Calculated properties

Within r²SCAN+rVV10, WCl₅ on Si₀.₅Ge₀.₅(100) with Si–OH and Ge–H on every dimer, arranged on alternate sides of the row (coverage 0.82 per nm², intact) (remark: the gap nearly closes, so it's sensitive to the cell and method; one random arrangement of the alloy) is found to have a shortest bond length between an W atom of the adsorbate and an O atom of the surface of 2.14 Å, a length of the shortest O-H···Cl H-bond, measured from the surface H atom to the acceptor of 2.38 Å and a largest-magnitude change in W-Cl bond length on adsorption (signed) of 0.114 Å.